Calculated properties

Calculations on Al at the Ti position in pyrochlore thulium titanate with r2SCAN with HSE06 band edges (remark: further charges may be stable) yield an unpaired-electron count n_unp at a net charge of +2 of 1 and an unpaired-electron count n_unp at a net charge of -1 of 0.00.